Computed values

With LDA + Kubo-Greenwood on PBEsol geometries, we obtain for a random distribution of Co on the Al sublattice of Al (Fm-3m, cubic) (c = 2.9/100 per lattice site, FM starting guess, static ions, averaged over current directions, 1/ρ = 1/ρ_↑ + 1/ρ_↓) (remark: spin mixing could raise it) a residual resistivity of 9.0 μΩ cm and a residual resistivity per defect concentration of 3.1 μΩ cm per % of sites.

With DD-r²SCAN, we obtain for Te substituting for O in wurtzite ZnO (μ_tot(q = +2) = 0 μB, μ_tot(q = +1) = 1 μB) (remark: a lower electronic state was found; such values missed their lab check) a vertical emission energy if radiative (electron capture at charge +2) of 0.26 eV and a vertical photoionization energy (hole release from charge +2) of 3.09 eV.

Calculations on the band of the wag of CH2 bonded to C and N (mixed with the umbrella of CH3 bonded to C; 3 modes per cell) at the reacting site after the step N-H* + Hf(NEtMe)4 → N-Hf(NEtMe)3* + HNEtMe on (NH2 + H)/Si(100)-(2×1) with one pair on every dimer and all pairs oriented alike along the row (supercell cross-section 1.2 nm²) with PBEsol (remark: not checked against measurements; the product may have lower forms; rough, from few k-points) yield an infrared intensity (per cell, summed over both in-plane directions) of 70 km/mol.

Calculations on Pd migration by the interstitial mechanism in Zr (P63/mmc) with RPBE on r²SCAN geometries (remark: not checked against measurements; activation energies built on it missed their lab check) yield a migration barrier (in all three dimensions) of 0.11 eV.